## Bi3SbS6, isolated sheet
HSE06@PBE results
remark: doubtful
EA: 5.09 eV

## Hf3S5Te, isolated sheet
PBE+SOC results
EA: 4.88 eV

## titanium dibromide, isolated sheet
HSE06 results
EA: 4.10 eV

## SnGeSe2, sheet, +2% uniaxial strain along a shortest lattice vector
PBE results
remark: doubtful
EA: 3.68 eV

## ordered W0.5Mo0.5S2, isolated sheet, uniaxial strain of +1.5% in the sheet plane, transverse to the shortest primitive vector, no Poisson relaxation
LDA results
EA: 4.53 eV

## WMoS2Se2, isolated sheet, under an in-plane biaxial strain of +1.5%
LDA results
EA: 4.37 eV

## W3S5Se, isolated sheet, +2.25% uniaxial strain along the shortest lattice vector
PBE results
remark: doubtful
EA: 3.86 eV

## ordered GeS0.5Se0.5, isolated sheet, under an in-plane biaxial strain of -1.2%
HSE06@PBE results
EA: 3.16 eV

## CaSn3O4, sheet
HSE06@PBE results
remark: doubtful
EA: 3.10 eV

## W2Mo2Se3STe4, isolated sheet, under an in-plane biaxial strain of +0.5%
r²SCAN results
remark: doubtful
EA: 4.42 eV

## SnSSe, isolated sheet, under an in-plane biaxial strain of -0.8%
PBEsol results
remark: doubtful
EA: 5.35 eV

## ZrPtS2Se2, isolated sheet, under an in-plane biaxial strain of +1.6%
r²SCAN results
remark: doubtful
EA: 5.35 eV

## FeAu2SiS4, sheet
PBEsol results
EA: 4.41 eV

## CdSeMoO6, isolated sheet, under an in-plane biaxial strain of +0.5%
PBEsol results
EA: 5.12 eV

## CdBr2, sheet
HSE06@PBE results
EA: 3.64 eV

## ordered Mo0.25W0.75S2, isolated sheet
LAK results
EA: 4.20 eV

## Zr3Se5S, isolated sheet
revTPSS results
EA: 5.16 eV

## boron antimonide, isolated sheet, under an in-plane biaxial strain of -1%
PBEsol results
EA: 4.24 eV

## ordered In0.5Ga0.5S, isolated sheet, in-plane uniaxial ε = +1.5%, ⊥ shortest lattice translation
PBE0@PBE results
remark: doubtful
EA: 3.60 eV

## ordered Hf0.8Ti0.2Se2, isolated sheet
PBEsol results
EA: 5.28 eV

## CdSn3O4 (cadmium tin oxide), isolated sheet, in-plane uniaxial ε = -2%, ⊥ shortest lattice translation
LDA results
remark: doubtful
EA: 2.64 eV

## AlIn4GaS6 (aluminum indium gallium sulfide), isolated sheet
PBEsol results
remark: doubtful
EA: 4.36 eV

## HfSSe, isolated sheet
HSE06 results
remark: doubtful
EA: 4.74 eV

## ZrSnS4 (zirconium tin sulfide), isolated sheet, under an in-plane biaxial strain of -0.5%
HSE06@PBE results
EA: 5.97 eV

## ordered WSe1.5Te0.5, isolated sheet, under an in-plane biaxial strain of +3.2%
LDA results
remark: doubtful
EA: 3.89 eV

## GeSnF2I2, isolated sheet
PBEsol results
remark: doubtful
EA: 4.55 eV

## AuAlSe2 (gold aluminum selenide), isolated sheet, under an in-plane biaxial strain of +3%
PBE0@PBE results
remark: doubtful
EA: 4.18 eV

## TiPt2S2Se4, isolated sheet, -1% uniaxial strain along the shortest lattice vector
r²SCAN results
remark: doubtful
EA: 4.95 eV

## ZrSSe, isolated sheet, with the lattice vectors of SnSSe
r²SCAN+rVV10 results
remark: doubtful
EA: 5.20 eV

## Bi2Sb4Te9, sheet, -1% biaxial strain in its plane
HSE06@PBE results
EA: 4.07 eV

## antimony trisulfide, isolated sheet, under an in-plane biaxial strain of +1%
PBEsol results
EA: 5.33 eV

## SrBi2O4 (strontium bismuth oxide), isolated sheet
PBE+D3 results
EA: 1.95 eV